compound, case, functional, remark, result
CH₃CH₂OH* → CH₃CH₂O* + H* on Cp-precovered Ir(111) (1.9 Cp/nm²), supercell area of 1.61 nm², rev-vdW-DF2, the layer has a lower arrangement that the search missed, "length of the breaking O-H bond in the transition state 1.43 Å; ν‡ (magnitude of the imaginary frequency, fixed slab) 941 cm^-1; net Bader charge on the adsorbate in the activated complex -0.25 e; zero-point energy contribution to the forward activation barrier -0.18 eV"
surface reaction CH₃CH₂OH(ads) + O(ads) → CH₃CH₂O(ads) + OH(ads) on Ru(0001) bearing 9.8 preadsorbed O per nm², supercell area of 1.02 nm², rev-vdW-DF2, -, "length of the breaking O-H bond in the transition state 1.31 Å; r(H···O) of the newly forming bond in the transition structure 1.14 Å; ν‡ (magnitude of the imaginary frequency, fixed slab) 595 cm^-1; net Bader charge on the adsorbate in the activated complex -0.74 e; zero-point energy contribution to the forward activation barrier -0.13 eV"